Calculated properties

Task: estimate the PBEsol result for the band of the symmetric Si-Cl stretch of Cl bonded to Si (mixed with the Si-Si stretch of Si bonded to three Cl and Si; one mode per cell) at the reacting site after the step SiHCl3(g) → SiCl3* + H* (at two bonded surface atoms (bare Si and bare Si)) on otherwise H-saturated Si(110) surface (A_cell = 1.3 nm²) (remark: not checked against measurements; the product may have lower forms).
Answer: infrared band strength per cell for out-of-plane polarisation 35 km/mol